MACE-MPA-0+D3(BJ) (machine-learned potential) run on GaAlO3 (No. 31) finished: volume = 14.1 Å³ per atom
DFT-LDA run on ordered GeS0.5Te0.5 (No. 6) finished: volume = 23.5 Å³ per atom
GGA-PBEsol run on PbCd3S2Se2 (No. 8), biaxially strained by -2% in the (100) plane finished: volume = 27.7 Å³ per atom
PBE+D3(BJ) run on ZrMoS4 (P-6m2), -1.6% uniaxial strain along [0001] finished: volume = 19.0 Å³ per atom
PET-OMat-S (machine-learned potential) run on VTa2NbS8 (No. 47), biaxially strained by -1% in the (001) plane finished: volume = 19.7 Å³ per atom
MACE-MPA-0 (machine-learned potential) run on W2Ag (P-3m1) finished: volume = 16.5 Å³ per atom
rev-vdW-DF2 run on K2PbClF6 (No. 225), pressure: 0.5 GPa finished: volume = 21.1 Å³ per atom
PET-OMAD-S (machine-learned potential) run on NiAuAg6In4 (Cm) finished: volume = 17.6 Å³ per atom